First-principles data

crystal; symmetry; system; method; remark; result
palmierite-type Sr3V2O8; -; -; r2SCANh; -; formation energy -3.13 eV per atom
Si5C2N4; P31m; -; PBE; -; "D_calc 3.05 g/cm³; formation energy with respect to competing phases 21 meV per atom; cohesion energy 6.15 eV per atom"
TmMn6Ga2Sn4; P6/mmm; -; r²SCAN; 4f moments left out; magnetic moment per atom 0.00 μB/atom
Er11Au3; Pnma; -; r²SCAN; "4f moments left out; the magnetic order is undecided"; "largest local moment 0.27 μB; volume magnetization μ_0M 0.07 T; absolute value of the spin polarization at E_F 23 %"
TaTeSe; P6_3mc; -; r2SCAN+D4; the magnetic order is undecided; "largest local moment 0.40 μB; volume magnetization μ_0M 0.12 T; absolute value of the spin polarization at E_F 30 %; lowest energy among non-FM spin configurations, referenced to FM 0.0 meV per magnetic atom"
NaRe3O2N4; C2/c; no spin; r²SCAN; -; theoretical E_g^dir 0.30 eV
LiPdAlF6; P-31c; -; r²SCAN; -; formation energy -2.90 eV per atom
SbO(PO4); C2/c; -; PBE; -; formation energy -1.72 eV per atom
RhSeI; P3m1; -; r2SCAN+D4; -; cell volume per atom 24.7 Å³/atom
PbMgBr4; P2/c; -; HSE06; -; theoretical E_g^dir 4.08 eV
CdGeO3; C2/c; -; r²SCAN; -; formation energy -1.64 eV per atom
ZnMnF6; R-3; bands: r2scan; r²SCAN; -; "bandwidth W of the frontier d states 0.33 eV; maximum hopping amplitude t_max of the frontier d bands 0.029 eV; spread in frontier d-orbital energies ε_d 0.02 eV"
CsMo3Te6; P-1; nonmagnetic calculation; r2SCAN+rVV10; -; "D_calc 6.09 g/cm³; cohesion energy 3.84 eV per atom; density of states at the Fermi level 0.139 per eV per atom"
CsKCrI4; P-4n2; -; r²SCAN; -; theoretical E_g 2.08 eV
K2CuNbS4; Fddd; -; r²SCAN; -; theoretical E_g 2.22 eV
RbTlTe2; I4/mcm; -; PBE; -; cell volume per atom 39.4 Å³/atom